Calculated properties

Q: What does r2SCAN+rVV10 give for C14H17N3O4S in P-1?
A: The avg. Bader vol. (C) is 9.0 Å3, the avg. Bader vol. (H) is 5.6 Å3, the avg. Bader vol. (O) is 15.6 Å3, the avg. Bader vol. (N) is 13.9 Å3 and the avg. Bader vol. (S) is 30.6 Å3.

Q: What does r2SCAN+rVV10 give for C6H8CaO7 in C2/m?
A: The avg. Bader vol. (Ca) is 11.4 Å3, the avg. Bader vol. (H) is 2.9 Å3, the avg. Bader vol. (C) is 9.4 Å3 and the avg. Bader vol. (O) is 16.4 Å3.

Task: estimate the r²SCAN result for Rh7Pt2 in P-31m.
Answer: avg. Bader vol. (Rh) 13.7 Å3 and avg. Bader vol. (Pt) 15.5 Å3

Q: What does r²SCAN give for Sr4Cu3In in Pmm2?
A: The avg. Bader vol. (Sr) is 24.2 Å3, the avg. Bader vol. (Cu) is 34.3 Å3 and the avg. Bader vol. (In) is 43.4 Å3.

Task: estimate the r²SCAN result for MoPd4Cu in Pmmm.
Answer: avg. Bader vol. (Mo) 13.4 Å3, avg. Bader vol. (Pd) 15.3 Å3 and avg. Bader vol. (Cu) 11.7 Å3

Q: What does r²SCAN give for Tb2OsB6 in Pbam?
A: The avg. Bader vol. (Tb) is 13.7 Å3, the avg. Bader vol. (Os) is 16.1 Å3 and the avg. Bader vol. (B) is 9.0 Å3.

Task: estimate the r2SCAN+rVV10 result for K4N2Br3 in C2/c.
Answer: avg. Bader vol. (K) 21.9 Å3, avg. Bader vol. (N) 18.9 Å3 and avg. Bader vol. (Br) 46.5 Å3

Q: What does r²SCAN give for HfTi5C5 in C2/m?
A: The avg. Bader vol. (Hf) is 10.4 Å3, the avg. Bader vol. (Ti) is 10.0 Å3 and the avg. Bader vol. (C) is 13.4 Å3.

Q: What does r²SCAN give for Y3CoSn2 in Pnma?
A: The avg. Bader vol. (Y) is 18.3 Å3, the avg. Bader vol. (Co) is 21.5 Å3 and the avg. Bader vol. (Sn) is 38.4 Å3.

Task: estimate the r2SCAN+rVV10 result for Cs4NaPa3Se8 in R-3m.
Answer: avg. Bader vol. (Cs) 37.8 Å3, avg. Bader vol. (Na) 9.7 Å3, avg. Bader vol. (Pa) 22.5 Å3 and avg. Bader vol. (Se) 38.2 Å3

Task: estimate the r²SCAN result for LaAgAs in P63/mmc.
Answer: avg. Bader vol. (La) 23.5 Å3, avg. Bader vol. (Ag) 22.0 Å3 and avg. Bader vol. (As) 26.3 Å3

Q: What does r²SCAN give for Pd2Au8In in C2/m?
A: The avg. Bader vol. (Pd) is 15.5 Å3, the avg. Bader vol. (Au) is 18.1 Å3 and the avg. Bader vol. (In) is 14.7 Å3.

Task: estimate the r²SCAN result for Na2Sn3F8 in P1.
Answer: avg. Bader vol. (Na) 8.7 Å3, avg. Bader vol. (Sn) 25.7 Å3 and avg. Bader vol. (F) 16.4 Å3

Task: estimate the r²SCAN result for La4Ge2Bi in I-42d.
Answer: avg. Bader vol. (La) 25.7 Å3, avg. Bader vol. (Ge) 36.8 Å3 and avg. Bader vol. (Bi) 43.2 Å3

Task: estimate the r²SCAN result for TaRhIrPt in Pmmm.
Answer: avg. Bader vol. (Ta) 11.7 Å3, avg. Bader vol. (Rh) 14.5 Å3, avg. Bader vol. (Ir) 16.8 Å3 and avg. Bader vol. (Pt) 16.7 Å3

Q: What does r²SCAN give for pyrochlore indium digermanate?
A: The avg. Bader vol. (In) is 11.5 Å3, the avg. Bader vol. (Ge) is 6.0 Å3 and the avg. Bader vol. (O) is 11.5 Å3.